Simulation summary

Formula; Space group; Method; Doping-limit window width [eV]
Ga2MgTe4; I-4; derived from HSE06, and from the study of doping limits (r²SCAN+rVV10, against HSE06's band edges); 0.81
CuGa3As2Te2; P-4m2; derived from HSE06, and from the study of doping limits (r²SCAN, against HSE06's band edges); 1.00
AgCuIn2Se4; I-4; derived from HSE06, and from the study of doping limits (r²SCAN+rVV10, against HSE06's band edges); 0.89
BaIn2Sb4; Pnma; derived from HSE06, and from the study of doping limits (r²SCAN+rVV10, against HSE06's band edges); 1.01
Cd4S3Te; I-42m; derived from HSE06, and from the study of doping limits (r²SCAN+rVV10, against HSE06's band edges); 2.51
ZnAlAsS; Pmn21; derived from HSE06, and from the study of doping limits (r²SCAN+rVV10, against HSE06's band edges); 1.31
Ga4GeSb2Te; I-42m; derived from HSE06, and from the study of doping limits (r²SCAN, against HSE06's band edges); 0.41
Na3SbTe3; P2_13; derived from HSE06, and from the study of doping limits (r²SCAN+rVV10, against HSE06's band edges); 1.07
CdTe3Zn2; Cc; derived from HSE06, and from the study of doping limits (r²SCAN+rVV10, against HSE06's band edges); 2.27
AgO2Y; P6_3/mmc; derived from HSE06, and from the study of doping limits (r²SCAN, against HSE06's band edges); 2.15
Ga3InSb4; P-43m; derived from HSE06, and from the study of doping limits (r²SCAN+rVV10, against HSE06's band edges); 1.72
zircon-type ScPO4; I41/amd; derived from HSE06, and from the study of doping limits (r²SCAN, against HSE06's band edges); 4.83
HgMg2Se3; Cc; derived from HSE06, and from the study of doping limits (r²SCAN, against HSE06's band edges); 1.96
chalcopyrite As2BeGe; -; derived from HSE06, and from the study of doping limits (r²SCAN, against HSE06's band edges); 1.62
MgZn2Te3; Cc; derived from HSE06, and from the study of doping limits (r²SCAN, against HSE06's band edges); 2.36
Al2SnTe; I-42d; derived from HSE06+D3, and from the study of doping limits (r²SCAN, against HSE06's band edges); 0.94
SrMg2As2; P-3m1; derived from HSE06, and from the study of doping limits (r²SCAN, against HSE06's band edges); 2.57
Ge3KP3; Pmc2_1; derived from HSE06, and from the study of doping limits (r²SCAN, against HSE06's band edges); 0.55
SrAl2Te4; P4/nbm; derived from HSE06, and from the study of doping limits (r²SCAN+rVV10, against HSE06's band edges); 1.94
wurtzite-derived Mg2N3Sb; Cmc2_1; derived from HSE06, and from the study of doping limits (r²SCAN+rVV10, against HSE06's band edges); 2.50
CuAu-I ordered As2GaIn; -; derived from HSE06, and from the study of doping limits (r²SCAN+rVV10, against HSE06's band edges); 2.15
chalcopyrite GeP2Zn; -; derived from HSE06, and from the study of doping limits (r²SCAN, against HSE06's band edges); 1.81
Cu2O2S2Sr2Zn; I4/mmm; derived from HSE06, and from the study of doping limits (r²SCAN, against HSE06's band edges); 0.44
CdAlSbTe; R3m; derived from HSE06, and from the study of doping limits (r²SCAN, against HSE06's band edges); 1.15
Cu2MgP2S6; R3; derived from HSE06, and from the study of doping limits (r²SCAN+rVV10, against HSE06's band edges); 1.34
Li2N2Ti; P-3m1; derived from HSE06, and from the study of doping limits (r²SCAN, against HSE06's band edges); 0.78
CaN2Sn; Pna2_1; derived from HSE06, and from the study of doping limits (r²SCAN, against HSE06's band edges); 1.95
CuGaS4Zn2; I-42m; derived from HSE06, and from the study of doping limits (r²SCAN, against HSE06's band edges); 1.37
β-NaFeO2-type MgN2Si; -; derived from HSE06, and from the study of doping limits (r²SCAN, against HSE06's band edges); 4.05
MgZn3Te4; I-42m; derived from HSE06, and from the study of doping limits (r²SCAN+rVV10, against HSE06's band edges); 2.26
half-Heusler AlLiSi; -; derived from HSE06, and from the study of doping limits (r²SCAN, against HSE06's band edges); 1.28
Sc2Se3; Fddd; derived from HSE06, and from the study of doping limits (r²SCAN, against HSE06's band edges); 2.04